DFT results

TASK run on Ga vacancy with added 2 H near the interface of SiO2 on the polar faces of GaN, 3.3 Å into the GaN from interface 1, the Ga face, (0001), of GaN against SiO2 (remark: one site in one model; the same calculation in HSE06 missed its lab check) finished: thermodynamic charge-state transition energy (0/-1) from the valence band top of GaN = 0.16 eV